First-principles data

With DFT-r2SCAN, we obtain for Zn₂Au₅Cu₅ (C2/m) an intensity reflection coefficient at 450 nm of 49 %, an intensity reflection coefficient at 550 nm of 68 %, an intensity reflection coefficient at 633 nm of 81 % and an intensity reflection coefficient at 650 nm of 83 %. With r2SCAN+rVV10, we obtain for MgTlP (R-3m) an intensity reflection coefficient at 450 nm of 51 %, an intensity reflection coefficient at 550 nm of 41 %, an intensity reflection coefficient at 633 nm of 39 % and an intensity reflection coefficient at 650 nm of 39 %. With DFT-r2SCAN, we obtain for Rh₂Ca₂Sb (C2/c) an intensity reflection coefficient at 450 nm of 49 %, an intensity reflection coefficient at 550 nm of 51 %, an intensity reflection coefficient at 633 nm of 53 % and an intensity reflection coefficient at 650 nm of 53 %. With DFT-r2SCAN, we obtain for AlZn₂Au₂ (Cmc2₁) an intensity reflection coefficient at 450 nm of 64 %, an intensity reflection coefficient at 550 nm of 63 %, an intensity reflection coefficient at 633 nm of 66 % and an intensity reflection coefficient at 650 nm of 68 %. Calculations on GaBiSe (P3m1) with r2SCAN+rVV10 yield an intensity reflection coefficient at 450 nm of 38 %, an intensity reflection coefficient at 550 nm of 37 %, an intensity reflection coefficient at 633 nm of 21 % and an intensity reflection coefficient at 650 nm of 20 %. With DFT-r2SCAN, we obtain for Pd₅MgLaP₂ (P4/mmm) an intensity reflection coefficient at 450 nm of 51 %, an intensity reflection coefficient at 550 nm of 57 %, an intensity reflection coefficient at 633 nm of 61 % and an intensity reflection coefficient at 650 nm of 63 %. With DFT-r2SCAN, we obtain for Ga₂IrLa₂ (C2/m) an intensity reflection coefficient at 450 nm of 43 %, an intensity reflection coefficient at 550 nm of 47 %, an intensity reflection coefficient at 633 nm of 57 % and an intensity reflection coefficient at 650 nm of 58 %. With DFT-r2SCAN, we obtain for Pt₅ZrAs (P4/mmm) an intensity reflection coefficient at 450 nm of 61 %, an intensity reflection coefficient at 550 nm of 56 %, an intensity reflection coefficient at 633 nm of 55 % and an intensity reflection coefficient at 650 nm of 54 %.